DFT results

| compound | system | functional | remark | result |
|---|---|---|---|---|
| HF on hydroxylated α-Al₂O₃(0001) with 15.3 bridging OH per nm² | coverage 0.73 per nm², intact | RPBE-D3//r²SCAN+rVV10 | not checked against measurements | adsorbate binding energy E_b (more negative = stronger binding) -0.84 eV |
| HfF₄ adsorbed on TiN(111) with a full monolayer of NH at the next N lattice sites | coverage 1.08 per nm², intact | vdW-DF2 | not checked against measurements; an idealized termination | adsorbate binding energy E_b (more negative = stronger binding) -0.58 eV |
| H₂O-adsorbed hydroxylated wurtzite ZnO(0001) slab with 5.6 bridging OH/nm² | coverage 0.92 per nm², intact | RPA@PBEsol//r²SCAN+rVV10 | not checked against measurements; the slab has an unscreened polarization field; a bond of the surface opens | adsorbate binding energy E_b (more negative = stronger binding) -0.94 eV |
| AlMe2(OiPr) adsorbed on Si(100)-(2×1), with one OH and one H on each dimer, and every OH on the same side of the row | coverage 0.85 per nm², intact | HSE06-D3//r²SCAN+rVV10 | not checked against measurements; counts from the monomer, though the vapour can be largely dimers | adsorbate binding energy E_b (more negative = stronger binding) -1.74 eV |
| Ru(EtCp)2 adsorbed on Al-terminated RuAl(100) precovered with 4.3 C2H5 per nm² | 1.61 nm² cell | RPBE//rev-vdW-DF2 | the same calculation in rev-vdW-DF2 missed its lab check on clean surfaces | adsorption energy ΔE_ads (exothermic negative) 1.55 eV; change in adsorption energy relative to the clean surface (positive = weaker binding) 1.26 eV |
| CH₃CH₂OH on the (110) surface of molybdenum precovered with 5.3 bromine atoms per nm² | 1.12 nm² cell | rev-vdW-DF2 | this method missed its lab check on clean surfaces; the layer rearranges into a higher form than its reference, and a lower one may exist | adsorption energy ΔE_ads (exothermic negative) -0.76 eV; change in adsorption energy relative to the clean surface (positive = weaker binding) 0.17 eV |
| aniline adsorbed on hydroxylated monoclinic ZrO2(-111), with 4.5 bridging OH per nm² | coverage 0.75 per nm², intact | RPA@PBEsol//r²SCAN+rVV10 | not checked against measurements; a bond of the surface opens | adsorbate binding energy E_b (more negative = stronger binding) -1.34 eV |
| SiH₄/β-Si₃N₄(0001) with 6.0 F nm⁻² and 6.0 NH nm⁻² | coverage 0.67 per nm², intact | rev-vdW-DF2//r²SCAN+rVV10 | not checked against measurements | adsorbate binding energy E_b (more negative = stronger binding) -0.23 eV |